Simulation summary

inverse spinel magnesium indate (space group #74) / G0W0 from r²SCAN, before the exciton / computed QP gap E_g (G₀W₀, no e–h interaction) 3.52 eV
Sr2TeF2 (space group #164) / G0W0 from r²SCAN, before the exciton / computed QP gap E_g (G₀W₀, no e–h interaction) 3.56 eV
lithium orthoantimonate (space group #13) / G0W0 from r²SCAN, before the exciton / computed QP gap E_g (G₀W₀, no e–h interaction) 6.24 eV
Na8Al6Si6O25 (space group P23) / G0W0 from r²SCAN, before the exciton / computed QP gap E_g (G₀W₀, no e–h interaction) 3.92 eV